Computed values

crystal & symmetry & functional & remark & result & expt. \\
\hline
tetragonal K$_3$Zn$_2$MnF$_9$ & P4/mmm & r2SCAN+U & - & largest local moment 4.18 Bohr magnetons; saturation magnetization 0.00 T; energy gain of the FM state over the most stable alternative spin configuration -27 meV per magnetic atom & - \\
monoclinic CaMnScO$_4$ & C2 & r2SCAN+U+rVV10 & - & largest local moment 3.31 Bohr magnetons; saturation magnetization 0.00 T; energy gain of the FM state over the most stable alternative spin configuration -5 meV per magnetic atom & - \\
tetragonal LuMnGa & P4/nmm & DFT (r2SCAN) & - & largest local moment 3.75 Bohr magnetons; saturation magnetization 0.00 T; abs((N_↑ − N_↓)/(N_↑ + N_↓)) at E$_F$ 0.0 %; energy gain of the FM state over the most stable alternative spin configuration -157 meV per magnetic atom & - \\
MnO & P3 & r2SCAN+U & - & largest local moment 4.01 Bohr magnetons; saturation magnetization 0.00 T; energy gain of the FM state over the most stable alternative spin configuration -130.8 meV per magnetic atom & MnO (rock-salt, Fm-3m): ordered moment 4.7 μB (for Mn) \\
orthorhombic Sc$_3$Fe$_4$AlGe & I2$_1$2$_1$2$_1$ & DFT (r2SCAN) & the magnetic order is undecided & largest local moment 2.49 Bohr magnetons; saturation magnetization 0.00 T; abs((N_↑ − N_↓)/(N_↑ + N_↓)) at E$_F$ 0.0 %; energy gain of the FM state over the most stable alternative spin configuration -1 meV per magnetic atom & - \\
tetragonal Ti$_4$PbBi & I4mm & DFT (r2SCAN) & - & largest local moment 0.98 Bohr magnetons; saturation magnetization 0.14 T; abs((N_↑ − N_↓)/(N_↑ + N_↓)) at E$_F$ 27 % & - \\
Sr2MnSbO6 & I4/m & DFT (r2SCAN) & - & largest local moment 3.25 Bohr magnetons; saturation magnetization 0.37 T & - \\
Be4Al5Mo3O16 & Pm & DFT (r2SCAN) & the magnetic order is undecided & largest local moment 1.67 Bohr magnetons; saturation magnetization 0.14 T; energy gain of the FM state over the most stable alternative spin configuration -38 meV per magnetic atom & - \\
filled skutterudite UFe4P12 & - & DFT (r2SCAN) & - & largest local moment 1.91 Bohr magnetons; saturation magnetization 0.10 T & saturation moment per atom 0.112 μB (filled skutterudite, single crystal, 1.9 K, magnetisation reached at 3 T) \\
Na2LiNiSbO5 & P-1 & r2SCAN+U & the magnetic order is undecided & largest local moment 1.69 Bohr magnetons; saturation magnetization 0.22 T; energy gain of the FM state over the most stable alternative spin configuration 0.0 meV per magnetic atom & - \\
rhombohedral Eu$_4$N$_3$Cl & R$\bar{3}$m & DFT (r2SCAN) & the magnetic order is undecided & largest local moment 6.43 Bohr magnetons; saturation magnetization 2.04 T; abs((N_↑ − N_↓)/(N_↑ + N_↓)) at E$_F$ 100 %; energy gain of the FM state over the most stable alternative spin configuration 1 meV per magnetic atom & - \\
rhombohedral Na$_7$Fe$_6$O$_{13}$ & R$\bar{3}$ & r2SCAN+U & the magnetic order is undecided & largest local moment 3.89 Bohr magnetons; saturation magnetization 0.04 T; energy gain of the FM state over the most stable alternative spin configuration -32 meV per magnetic atom & - \\
orthorhombic Mg$_2$VO$_4$ & Imma & DFT (r2SCAN) & - & largest local moment 0.76 Bohr magnetons; saturation magnetization 0.00 T; energy gain of the FM state over the most stable alternative spin configuration -14 meV per magnetic atom & - \\
MnW2O7 & R-3 & DFT (r2SCAN) & - & largest local moment 4.15 Bohr magnetons; saturation magnetization 0.00 T; energy gain of the FM state over the most stable alternative spin configuration -6.2 meV per magnetic atom & - \\
trigonal Rb$_2$MgNiBr$_6$ & P$\bar{3}$m1 & r2SCAN+rVV10 & - & largest local moment 1.49 Bohr magnetons; saturation magnetization 0.00 T; energy gain of the FM state over the most stable alternative spin configuration -116 meV per magnetic atom & - \\
orthorhombic TaMnSi & Pnma & DFT (r2SCAN) & - & largest local moment 2.24 Bohr magnetons; saturation magnetization 0.58 T; abs((N_↑ − N_↓)/(N_↑ + N_↓)) at E$_F$ 31 %; energy gain of the FM state over the most stable alternative spin configuration 41.4 meV per magnetic atom & - \\
KMnHO & I212121 & r2SCAN+rVV10 & - & largest local moment 3.48 Bohr magnetons; saturation magnetization 0.00 T; energy gain of the FM state over the most stable alternative spin configuration -217 meV per magnetic atom & - \\
hexagonal GdPtGe & P$\bar{6}$m2 & DFT (r2SCAN) & the magnetic order is undecided & largest local moment 7.07 Bohr magnetons; saturation magnetization 1.38 T; abs((N_↑ − N_↓)/(N_↑ + N_↓)) at E$_F$ 23 %; energy gain of the FM state over the most stable alternative spin configuration 0.0 meV per magnetic atom & - \\
rhombohedral MnIn$_4$Cr$_3$O$_{14}$ & R$\bar{3}$ & r2SCAN+U & - & largest local moment 2.70 Bohr magnetons; saturation magnetization 0.45 T; energy gain of the FM state over the most stable alternative spin configuration 7 meV per magnetic atom & - \\
trigonal NaCo2S2 & P-3m1 & DFT (r2SCAN) & - & largest local moment 1.92 Bohr magnetons; saturation magnetization 0.00 T; abs((N_↑ − N_↓)/(N_↑ + N_↓)) at E$_F$ 0.0 %; energy gain of the FM state over the most stable alternative spin configuration -15 meV per magnetic atom & - \\
rhombohedral Mn$_4$Rh$_4$IrSb & R3m & r2SCAN+rVV10 & - & largest local moment 3.89 Bohr magnetons; saturation magnetization 1.46 T; abs((N_↑ − N_↓)/(N_↑ + N_↓)) at E$_F$ 94 %; energy gain of the FM state over the most stable alternative spin configuration 25 meV per magnetic atom & - \\
cubic Ba$_2$MnPoO$_6$ & Fm$\bar{3}$m & r2SCAN+U & - & largest local moment 2.85 Bohr magnetons; saturation magnetization 0.00 T; energy gain of the FM state over the most stable alternative spin configuration -30 meV per magnetic atom & - \\
orthorhombic KCuMn$_3$Se$_4$ & Cmme & DFT (r2SCAN) & - & largest local moment 4.07 Bohr magnetons; saturation magnetization 0.00 T; energy gain of the FM state over the most stable alternative spin configuration -350.2 meV per magnetic atom & - \\
monoclinic CoCrO(AsO$_4$) & C2/c & r2SCAN+U & - & largest local moment 2.62 Bohr magnetons; saturation magnetization 0.00 T; energy gain of the FM state over the most stable alternative spin configuration -11 meV per magnetic atom & - \\